Calculated properties

According to PET-MAD-S 1.6 (machine-learned potential), Au2MgSrGe2 [P-3m1] has a shear modulus (Hill average) of 23.72 GPa, a Young's modulus (Hill average) of 63.66 GPa, an elastic constant C11 of 147.7 GPa, an elastic constant C12 of 67.80 GPa, an elastic constant C13 of 40.16 GPa and an elastic constant C33 of 69.95 GPa.
According to PET-OMAD-S (machine-learned potential), Zn2AuLa8 [C2/m] has a shear modulus (Hill average) of 6.48 GPa, a Young's modulus (Hill average) of 18.42 GPa, a Poisson's ratio (Hill average) of 0.421, a longitudinal speed of sound in a polycrystal of 2.511 km/s, a transverse speed of sound in a polycrystal of 0.930 km/s and an elastic Debye temperature of 102.3 K.
According to PET-OMat-S (machine-learned potential), K2Al2SeS3 [P1] has a shear modulus (Hill average) of 8.26 GPa, a Young's modulus (Hill average) of 20.92 GPa, a highest zone-centre vibration of the computed cell of 493.5 cm⁻¹, an energy of mixing from KAlS2 and KAlSe2 in the C2/c structure of 1.460 meV/atom, a Poisson's ratio (Hill average) of 0.267 and a longitudinal speed of sound in a polycrystal of 3.428 km/s.
At the PET-OMat-S (machine-learned potential) level, MoNbN [P4/nmm] shows a shear modulus (Hill average) of 141.3 GPa, a Young's modulus (Hill average) of 362.6 GPa, an elastic constant C11 of 456.5 GPa, an elastic constant C12 of 229.9 GPa, an elastic constant C13 of 162.9 GPa and an elastic constant C33 of 491.0 GPa.
According to GFN1-xTB (tight binding), Bi2Te2Se [Cm] has a shear modulus (Hill average) of 18.20 GPa, a Young's modulus (Hill average) of 48.92 GPa, an energy of mixing from Bi2Te3 and Bi2Se3 in the R3m structure of 3.715 meV/atom and a Poisson's ratio (Hill average) of 0.344.
According to PET-OMat-S (machine-learned potential), SrLaPt2As2 [P-3m1] has a shear modulus (Hill average) of 31.62 GPa, a Young's modulus (Hill average) of 84.11 GPa, an elastic constant C11 of 159.9 GPa, an elastic constant C12 of 102.8 GPa, an elastic constant C13 of 37.79 GPa and an elastic constant C33 of 108.2 GPa.
According to MACE-MPA-0 (machine-learned potential), SnGa2Cr12 [I4/m] has a shear modulus (Hill average) of 95.35 GPa, a Young's modulus (Hill average) of 239.9 GPa, an elastic constant C11 of 276.2 GPa, an elastic constant C12 of 100.5 GPa, an elastic constant C13 of 109.9 GPa and an elastic constant C33 of 296.4 GPa.
At the PET-OMAD-S+D3(BJ) (machine-learned potential) level, LaHCl2 [R3m] shows a shear modulus (Hill average) of 23.68 GPa, a Young's modulus (Hill average) of 59.65 GPa, an elastic constant C11 of 122.0 GPa, an elastic constant C12 of 20.98 GPa, an elastic constant C13 of 6.98 GPa and an elastic constant C33 of 73.22 GPa.